Computed values

crystal, space group, method, remark, energy of mixing from ZrN and ZrC in the P63/mmc structure [meV/atom]
Zr3C2N, No. 182, optB86b-vdW, doubtful: it includes the strain energy of another functional's geometry, 18.00